{"compound": "tetragonal K2PtCl4", "space_group": "P4/mmm", "method": "HSE", "calculated band gap [eV]": 3.37}
{"compound": "PbBrCl3", "space_group": "P-1", "system": "gap: HSE06, wavelength: 589, thickness: 500", "method": "r2SCAN+rVV10", "calculated Kane energy of the transition across the least direct gap [eV]": 0.00}
{"compound": "Cs2ZrO3", "space_group": "Cmcm", "method": "G0W0 with spin-orbit coupling", "calculated band gap [eV]": 6.09}
{"compound": "orthorhombic LiNi2O4", "space_group": "Imma", "method": "r2SCAN+U", "formation energy [eV/atom]": -1.23}
{"compound": "tetragonal SrNiSn3", "space_group": "I4mm", "method": "r²SCAN", "resistivity at 300 K [μΩ cm]": 21.4}
{"compound": "rhombohedral NaIrS2", "space_group": "R3m", "method": "HSE", "calculated least direct gap [eV]": 2.12}
{"compound": "rhombohedral Nb2CS2", "space_group": "R-3m", "method": "r2SCAN+D3", "density [g/cm³]": 5.54, "states at Fermi level [per eV per atom]": 0.16}
{"compound": "RbTl4Br5", "space_group": "P4/mmm", "method": "r2SCAN+rVV10", "electron effective mass [m_e]": 0.32}
{"compound": "wurtzite MgSe", "space_group": "P63mc", "method": "r2SCAN+rVV10", "density [g/cm³]": 3.29, "energy above competing phases [meV/atom]": 19, "cohesive energy [eV/atom]": 3.71, "experimental value": "MgSe (phase not stated): cohesive energy = 3.43 eV per atom (heats of formation); MgSe (rock salt, Fm-3m): density = 4.21 g/cm³"}
{"compound": "tetragonal PrPdSi3", "space_group": "I4mm", "method": "r²SCAN", "shear modulus [GPa]": 54, "Young's modulus [GPa]": 140}
{"compound": "hexagonal ThIr3B2", "space_group": "P6/mmm", "method": "r2SCAN, for the best-conducting or the mean polarisation", "energy of the lowest plasmon for the best-conducting or the mean polarisation [eV]": 22.81}
{"compound": "Ni3InSnS2", "space_group": "R-3m", "method": "r²SCAN", "volume [Å³/atom]": 16.2}
{"compound": "tetragonal CaZnSn2P4", "space_group": "I-4", "method": "r²SCAN", "density-of-states mass of the electrons [mₑ]": 0.14, "electron mass in the lightest direction [mₑ]": 0.15, "electron mass in the heaviest direction [mₑ]": 0.16, "electrons' distance to the next band at their edge [eV]": 0.62, "density-of-states mass of the holes [mₑ]": 2.28, "hole mass in the lightest direction [mₑ]": 1.20}
{"compound": "rhombohedral K4P3H7", "space_group": "R3", "method": "r²SCAN", "magnetic moment [μB/atom]": 0.00}
{"compound": "tetragonal Na2HgSiS4", "space_group": "I-4", "method": "a learned potential, harmonic, on a structure that the potential relaxed and DFT didn't", "lowest optical phonon at Γ (negative if imaginary) by a learned potential [cm⁻¹]": 51, "highest phonon at Γ without the LO shift by a learned potential [cm⁻¹]": 529, "lowest phonon among the waves that double the cell (negative if imaginary) by a learned potential [cm⁻¹]": -13, "most imaginary phonon (negative, or 0 if there is none) by a learned potential [cm⁻¹]": -22, "top of the phonon spectrum by a learned potential [cm⁻¹]": 571}
{"compound": "Ca3Au5P4", "space_group": "R-3m", "method": "r2SCAN+rVV10", "share of sunlight that a flat surface absorbs [%]": 60, "plasmonic quality −ε1/ε2 at 633 nm": 0.00, "reflectance at 633 nm [%]": 40}
{"compound": "tetragonal Er4Mg3Mo", "space_group": "I4/mmm", "method": "r²SCAN", "remark": "4f moments left out", "magnetic moment [μB/atom]": 0.00}
{"compound": "Li2MgF4", "space_group": "Cmmm", "method": "rev-vdW-DF2", "magnetic moment [μB/atom]": 0.00}
{"compound": "tetragonal CaTiN2", "space_group": "P4/nmm", "method": "r²SCAN", "density [g/cm³]": 3.58, "energy above competing phases [meV/atom]": -92, "cohesive energy [eV/atom]": 5.73}
{"compound": "triclinic K22Si10O21", "space_group": "P1", "method": "r2SCAN with independent particles and HSE06's gap, at long wavelengths", "long-wave birefringence by independent particles": 0.047, "long-wave refractive index by independent particles": 1.83}
{"compound": "hexagonal Ca", "space_group": "P63/mmc", "method": "r2SCAN+rVV10", "density [g/cm³]": 1.56, "energy above competing phases [meV/atom]": 2, "cohesive energy [eV/atom]": 2.21, "states at Fermi level [per eV per atom]": 1.19, "experimental value": "Ca (Fm-3m): density = 1.54 g/cm³ (given as relative density), cohesive energy = 42.1 kcal/mol (0 K)"}
{"compound": "GaTeI", "space_group": "Pmn21", "method": "r2SCAN+rVV10", "formation energy [eV/atom]": -0.49}
{"compound": "hexagonal In2Ga4O9", "space_group": "P63/mcm", "method": "r²SCAN", "hole mass in the heaviest direction [mₑ]": 8.73, "holes' distance to the next band at their edge [eV]": 0.26, "electrons' least distance to the next band, among the states near their edge [eV]": 1.85, "holes' least distance to the next band, among the states near their edge [eV]": 0.06, "distance from the electrons' edge to the other spin's [eV]": 0.00, "distance from the holes' edge to the other spin's [eV]": 0.00}
{"compound": "hexagonal Rh2SbTe2", "space_group": "P63/mmc", "method": "r²SCAN", "resistivity at 300 K of a square wire 8 nm wide in r2SCAN [μΩ cm]": 43.6}